{"compound": "(010)-oriented Hf2YCa3As6 surface", "space_group": "C2/m, monoclinic", "system": "17.8 Å film", "method": "MACE-MPA-0 (machine-learned potential)", "surface formation energy [J m⁻²]": 0.96}
{"compound": "(11-20)-oriented Cu7Pd2 surface", "space_group": "P-31m, trigonal", "system": "4.5 Å film", "method": "MACE-MPA-0 (machine-learned potential)", "surface formation energy [J m⁻²]": 1.44}
{"compound": "(11-20)-oriented Nb2CSi surface", "space_group": "P63/mmc, hexagonal", "system": "6.4 Å film", "method": "PET-OMAD-S (machine-learned potential)", "surface formation energy [J m⁻²]": 2.56}
{"compound": "(100)-oriented SnAg2S2Se surface", "space_group": "Cmc21, orthorhombic", "system": "6.1 Å film", "method": "vdW-DF3-opt1", "remark": "doubtful: it includes the strain energy of another functional's geometry", "surface formation energy [J m⁻²]": 0.30}
{"compound": "(100)-oriented SnPbS2 surface", "space_group": "Pmmn, orthorhombic", "system": "4.1 Å film", "method": "vdW-DF-cx", "remark": "doubtful: it includes the strain energy of another functional's geometry", "surface formation energy [J m⁻²]": 0.32}
{"compound": "La2PdNiCu", "space_group": "P21/m", "system": "(010) surface, 14.5 Å film", "method": "DFT (PBEsol)", "surface formation energy [J m⁻²]": 1.20}
{"compound": "(110)-oriented Pt3RhNb4 surface", "space_group": "P4/mmm, tetragonal", "system": "5.9 Å film", "method": "r²SCAN+SOC", "remark": "doubtful: it includes the strain energy of another functional's geometry", "surface formation energy [J m⁻²]": 2.50}
{"compound": "(100)-oriented ordered Ta0.5Nb1.5C surface", "space_group": "Pmn21, orthorhombic", "system": "9.2 Å film", "method": "r²SCAN+SOC", "remark": "doubtful: it includes the strain energy of another functional's geometry", "surface formation energy [J m⁻²]": 3.34}